C14H13N3OS (space group P-1) / r²SCAN+rVV10 shifted to the HSE06 gap / refractive index at 589 nm in a direction 52° from the a axis 1.57 / principal index of refraction at λ = 589 nm with vibration direction 36° from c 1.99 / refractive index at 589 nm in a direction 39° from the a axis 2.05
CeP<sub>2</sub>S<sub>6</sub> (space group P4<sub>2</sub>/m, tetragonal) / r²SCAN+rVV10 shifted to the HSE06 gap / ordinary-ray index of refraction at a wavelength of 589 nm 2.76 / refractive index n<sub>c</sub> at 589 nm 2.83
Na<sub>3</sub>VOS<sub>3</sub> (space group Pnma, orthorhombic) / r²SCAN shifted to the HSE06 gap / refractive index for 589 nm light polarised parallel to the a-axis 2.04 / refractive index n<sub>b</sub> at 589 nm 2.46 / refractive index n<sub>c</sub> at 589 nm 2.40
C<sub>8</sub>H<sub>6</sub>N<sub>2</sub>O<sub>2</sub> (space group P-1, triclinic) / r²SCAN+rVV10 shifted to the HSE06 gap / refractive index at 589 nm in a direction 28° from the a axis 1.54 / principal refractive index at 589 nm (11° from b) 1.99 / principal index of refraction at λ = 589 nm with vibration direction 14° from c 2.71
strontium silver bismuth oxide Sr<sub>2</sub>AgBiO<sub>6</sub> (space group P2<sub>1</sub>/c, monoclinic) / r²SCAN shifted to the HSE06 gap / principal index of refraction at λ = 589 nm with vibration direction 4° from c 2.15 / refractive index n<sub>b</sub> at 589 nm 2.69 / refractive index n for 589 nm light polarised nearly normal to the b–c plane 2.84
RbEu(SeO<sub>4</sub>)<sub>2</sub> (space group C2/m, monoclinic) / r²SCAN shifted to the HSE06 gap / refractive index n<sub>b</sub> at 589 nm 1.61 / refractive index n for 589 nm light polarised nearly normal to the b–c plane 1.62 / principal index of refraction at λ = 589 nm with vibration direction 3° from c 1.64
strontium copper fluoride SrCu<sub>2</sub>F<sub>6</sub> (space group C2/m, monoclinic) / r²SCAN shifted to the HSE06 gap / refractive index at 589 nm in a direction 39° from the a axis 1.42 / principal index of refraction at λ = 589 nm with vibration direction 44° from c 1.47 / refractive index n<sub>b</sub> at 589 nm 1.49
Cs2Pb2TeS2 (space group C2/m) / r²SCAN shifted to the HSE06 gap+SOC / principal index of refraction at λ = 589 nm with vibration direction 52° from c 2.43 / refractive index n<sub>b</sub> at 589 nm 2.31 / refractive index at 589 nm in a direction 23° from the a axis 2.42
lithium barium gold sulfide LiBaAuS<sub>2</sub> (space group P2/c, monoclinic) / r²SCAN+rVV10 shifted to the HSE06 gap / refractive index n<sub>c</sub> at 589 nm 2.33 / RI (589 nm, ⊥ bc plane) 2.52 / refractive index n<sub>b</sub> at 589 nm 2.58
PbAsF<sub>5</sub> (space group P1, triclinic) / r²SCAN shifted to the HSE06 gap / refractive index at 589 nm in a direction 29° from the a axis 1.72 / principal refractive index at 589 nm (27° from b) 1.75 / principal index of refraction at λ = 589 nm with vibration direction 26° from c 1.80
zinc iron tin oxide ZnFeSnO<sub>4</sub> (space group P4<sub>1</sub>22, tetragonal) / r²SCAN+U shifted to the HSE06 gap / ordinary-ray index of refraction at a wavelength of 589 nm 2.07 / refractive index n<sub>c</sub> at 589 nm 2.06
calcium beryllium chloride CaBeCl<sub>4</sub> (space group I4<sub>1</sub>/amd, tetragonal) / r²SCAN shifted to the HSE06 gap / ordinary-ray index of refraction at a wavelength of 589 nm 1.71 / refractive index n<sub>c</sub> at 589 nm 1.74
yttrium osmium oxide Y<sub>5</sub>Os<sub>2</sub>O<sub>12</sub> (space group C2/m, monoclinic) / r²SCAN shifted to the HSE06 gap / refractive index n<sub>b</sub> at 589 nm 0.45 / principal index of refraction at λ = 589 nm with vibration direction 4° from c 1.95 / refractive index n for 589 nm light polarised nearly normal to the b–c plane 2.21
CuMoSbO<sub>6</sub> (space group P4<sub>2</sub>nm, tetragonal) / r²SCAN+U shifted to the HSE06 gap / ordinary-ray index of refraction at a wavelength of 589 nm 2.84 / refractive index n<sub>c</sub> at 589 nm 2.63
Ba<sub>2</sub>TeI<sub>2</sub> (space group P-3m1, trigonal) / r²SCAN+rVV10 shifted to the HSE06 gap / ordinary-ray index of refraction at a wavelength of 589 nm 2.15 / refractive index n<sub>c</sub> at 589 nm 2.11
Ag2RuO2F4 (space group C2/m) / r²SCAN+rVV10 shifted to the HSE06 gap / refractive index n<sub>b</sub> at 589 nm 2.11 / refractive index at 589 nm in a direction 10° from the a axis 2.35 / principal refractive index at 589 nm (axis nearly normal to the ab plane) 6.23
sodium lanthanum tungsten oxide NaLaW<sub>2</sub>O<sub>8</sub> (space group I-4, tetragonal) / r²SCAN shifted to the HSE06 gap / ordinary-ray index of refraction at a wavelength of 589 nm 2.02 / refractive index n<sub>c</sub> at 589 nm 1.99 [experiment: NaLaW2O8 (I41/a): refractive index 1.95 (single crystal, approximate, 1% Nd-doped laser crystal)]
CeAgOTe (space group P4/nmm, tetragonal) / r²SCAN shifted to the HSE06 gap / ordinary-ray index of refraction at a wavelength of 589 nm 2.71 / refractive index n<sub>c</sub> at 589 nm 2.80
Tl3WF7 (space group R3m) / r²SCAN+U shifted to the HSE06 gap / ordinary-ray index of refraction at a wavelength of 589 nm 2.02 / refractive index n<sub>c</sub> at 589 nm 1.89
NaPr<sub>3</sub>Ge<sub>4</sub>O<sub>13</sub> (space group P-1, triclinic) / r²SCAN shifted to the HSE06 gap / principal refractive index at 589 nm (31° from b) 1.83 / refractive index at 589 nm in a direction 27° from the a axis 1.86 / principal index of refraction at λ = 589 nm with vibration direction 38° from c 1.87
RbInBr6 (space group P1) / r²SCAN+rVV10 shifted to the HSE06 gap / principal index of refraction at λ = 589 nm with vibration direction 38° from c 1.78 / principal refractive index at 589 nm (37° from b) 1.82 / refractive index at 589 nm in a direction 42° from the a axis 2.67
ilmenite-type LiAsO<sub>3</sub> (space group R-3, rhombohedral) / r²SCAN shifted to the HSE06 gap / ordinary-ray index of refraction at a wavelength of 589 nm 1.86 / refractive index n<sub>c</sub> at 589 nm 1.78
radium lanthanum iron oxide RaLa<sub>2</sub>Fe<sub>2</sub>O<sub>7</sub> (space group I4/mmm, tetragonal) / r²SCAN+U shifted to the HSE06 gap / ordinary-ray index of refraction at a wavelength of 589 nm 2.25 / refractive index n<sub>c</sub> at 589 nm 2.29
CsSrIrH6 (space group P312) / r²SCAN shifted to the HSE06 gap / ordinary-ray index of refraction at a wavelength of 589 nm 1.83 / refractive index n<sub>c</sub> at 589 nm 1.81
Ba<sub>2</sub>TaO<sub>3</sub>N (space group Immm, orthorhombic) / r²SCAN shifted to the HSE06 gap / refractive index for 589 nm light polarised parallel to the a-axis 2.22 / refractive index n<sub>b</sub> at 589 nm 2.76 / refractive index n<sub>c</sub> at 589 nm 2.26
potassium mercury fluoride KHgF<sub>4</sub> (space group I4/mcm, tetragonal) / r²SCAN shifted to the HSE06 gap / ordinary-ray index of refraction at a wavelength of 589 nm 1.71 / refractive index n<sub>c</sub> at 589 nm 1.84
NaSb(SO<sub>4</sub>)<sub>2</sub> (space group C2/m, monoclinic) / r²SCAN shifted to the HSE06 gap / refractive index at 589 nm in a direction 24° from the a axis 1.78 / refractive index n<sub>b</sub> at 589 nm 1.81 / principal index of refraction at λ = 589 nm with vibration direction 24° from c 1.82
sodium samarium dysprosium sulfide Na<sub>4</sub>SmDy<sub>3</sub>S<sub>8</sub> (space group R-3m, rhombohedral) / r²SCAN shifted to the HSE06 gap / ordinary-ray index of refraction at a wavelength of 589 nm 2.38 / refractive index n<sub>c</sub> at 589 nm 2.23
potassium yttrium actinium selenide K<sub>2</sub>YAcSe<sub>4</sub> (space group P2/m, monoclinic) / r²SCAN+rVV10 shifted to the HSE06 gap / refractive index at 589 nm normal to the ab plane 2.25 / refractive index n<sub>b</sub> at 589 nm 2.39 / refractive index for 589 nm light polarised parallel to the a-axis 2.41
C2H5CdN3O5S (space group P-1) / r²SCAN+rVV10 shifted to the HSE06 gap / principal index of refraction at λ = 589 nm with vibration direction 52° from c 1.52 / refractive index at 589 nm in a direction 40° from the a axis 1.65 / principal index of refraction at λ = 589 nm with vibration direction 50° from c 1.68
copper magnesium bromide CuMgBr<sub>4</sub> (space group C2/m, monoclinic) / r²SCAN+rVV10 shifted to the HSE06 gap / refractive index at 589 nm in a direction 41° from the a axis 1.50 / refractive index n<sub>b</sub> at 589 nm 2.01 / principal index of refraction at λ = 589 nm with vibration direction 16° from c 2.76
Tl2Ca3F8 (space group C2/m) / r²SCAN+rVV10 shifted to the HSE06 gap / refractive index n for 589 nm light polarised nearly normal to the b–c plane 1.58 / principal index of refraction at λ = 589 nm with vibration direction 5° from c 1.59 / refractive index n<sub>b</sub> at 589 nm 1.60